Calculated properties

Task: estimate the r²SCAN result for hexagonal Nb3Ti2Si3 (space group No. 193).
Answer: calculated density 6.10 g/cc, E_compound − E_competing phases 88 meV/atom, cohesive energy (E_coh) 6.05 eV atom⁻¹ and N(EF) 0.97 per eV per atom

Q: What does VASP (PBEsol) give for ZnTe–CdTe alloy (10% CdTe) doped with P to 10^20 cm⁻³, grown at 950 °C, anion share 0.4 and a hydrogen partial pressure of 10^−1 bar, with a post-growth anneal at 400 °C (remark: in holes, at the solubility limit)?
A: The log10 of the doping limit per cubic centimeter is 20.10.

Task: estimate the r2SCAN+rVV10 result for Li2HfI6 (space group R-3).
Answer: formation energy -1.20 eV atom⁻¹

Q: What does DD-r2SCANH with spin-orbit coupling give for Ca2AlNbO6 (space group P21/c)?
A: The difference between the lowest direct and fundamental band gaps (E_dir − Eg) in DD-r2SCANH is 0.07 eV.